DFT results

| Compound | Symmetry | System | Functional | Remark | γ_surf [J m⁻²] |
|---|---|---|---|---|---|
| TiCoGeSi(100) surface | Pmn21, #31 | 5.7-Å-thick slab | r2SCAN+rVV10 | doubtful: it includes the strain energy of another functional's geometry | 1.73 |
| Tl2SeBr6 | I4/m | (101) surface, 5.9 Å film | GAM | doubtful: it includes the strain energy of another functional's geometry | 0.06 |
| Ti4GeC2Bi | P-6m2 | (11-20) surface, 4.7 Å film | DFT-r2SCAN | - | 1.83 |
| CeSn(10-10) surface | P63/mmc, #194 | 7.5-Å-thick slab | DFT-PBEsol | - | 0.73 |
| Ca3MgAg2(101) surface | P4/mmm, #123 | 10.4-Å-thick slab | PET-MAD-S 1.6 (machine-learned potential) | - | 0.80 |
| NaPrTiO4 | P4/nmm | (100) surface, 3.7 Å film | DFT-HSE06 | doubtful: it includes the strain energy of another functional's geometry | 0.32 |
| AgCu5(010) surface | Amm2, #38 | 3.9-Å-thick slab | DFT-r2SCAN | - | 1.53 |
| MoIr3 | P63/mmc | (10-10) surface, 14.2 Å film | DFT-PBEsol | - | 3.27 |
| VNbO4(110) surface | C2/m, #12 | 7.3-Å-thick slab | DFT-HSE06 | - | 0.72 |
| Co3Ni(111) surface | Pm-3m, #221 | 10.0-Å-thick slab | CHGNet 0.3.0 (machine-learned potential) | - | 1.45 |
| BaFeP(100) surface | P4/nmm, #129 | 17.1-Å-thick slab | DFT-HSE06 | doubtful: it includes the strain energy of another functional's geometry | 1.05 |
| ordered W0.5Mo0.5Al(110) surface | P4mm, #99 | 11.4-Å-thick slab | r2SCAN+rVV10 | doubtful: it includes the strain energy of another functional's geometry | 2.27 |
| InAl2NAs2(010) surface | Cm, #8 | 7.5-Å-thick slab | MS-PBEl | doubtful: it includes the strain energy of another functional's geometry | 0.42 |
| Hf4ZrCo5 | P4/mmm | (110) surface, 8.8 Å film | DFT-HSE06 | doubtful: it includes the strain energy of another functional's geometry | 2.36 |
| PtNi2Cu3 | P3m1 | (11-20) surface, 7.8 Å film | EAM (force field) | - | 2.05 |
| TaWN(10-10) surface | P31m, #157 | 18.0-Å-thick slab | DFT-r2SCAN | - | 2.65 |
| Ni2Al5(001) surface | C2/c, #15 | 16.5-Å-thick slab | PET-OMat-S (machine-learned potential) | - | 1.50 |
| Mn2Ge(001) surface | I4/mmm, #139 | 12.3-Å-thick slab | PBEsol+SOC | - | 1.08 |
| CrMoAs2(110) surface | Pmc21, #26 | 8.7-Å-thick slab | DFT-r2SCAN | doubtful: it includes the strain energy of another functional's geometry | 0.94 |
| SrNiGa3(100) surface | I4mm, #107 | 6.4-Å-thick slab | r2SCAN+rVV10 | - | 1.18 |
| Ti3Nb3Ge2Si(10-10) surface | P-62m, #189 | 11.8-Å-thick slab | MS-B86bl | doubtful: it includes the strain energy of another functional's geometry | 2.29 |
| YAlN2 | Pna21 | (010) surface, 7.0 Å film | DFT-r2SCAN | - | 1.55 |
| ZrTiZnGa(100) surface | I-4m2, #119 | 6.2-Å-thick slab | PET-MAD-S 1.6 (machine-learned potential) | - | 1.78 |
| Pd2InSb(001) surface | P21/c, #14 | 15.4-Å-thick slab | N12 | doubtful: it includes the strain energy of another functional's geometry | 1.17 |
| Pt4Pd5Ge4(101) surface | I4/m, #87 | 3.7-Å-thick slab | DFT-PBEsol | - | 1.51 |
| RbAuS2(100) surface | Cmcm, #63 | 5.7-Å-thick slab | DFT-r2SCAN | - | 0.17 |
| CaBi(110) surface | P4/mmm, #123 | 10.5-Å-thick slab | DFT (LDA) | doubtful: it includes the strain energy of another functional's geometry | 0.55 |
| TaRuCoGa(110) surface | F-43m, #216 | 4.3-Å-thick slab | SevenNet-0 (machine-learned potential) | - | 1.64 |
| MnCu3Al4(110) surface | P4/mmm, #123 | 4.1-Å-thick slab | DFT-PBEsol | - | 1.36 |
| Sc2InN3 | Cmcm | (001) surface, 9.1 Å film | DFT-r2SCAN | - | 1.17 |
| Li2O(110) surface | P42/mnm, #136 | 9.1-Å-thick slab | r2SCAN+D4 | - | 0.83 |
| Y3NiSn5 | P-62m | (10-10) surface, 6.6 Å film | DFT (LDA) | doubtful: it includes the strain energy of another functional's geometry | 0.74 |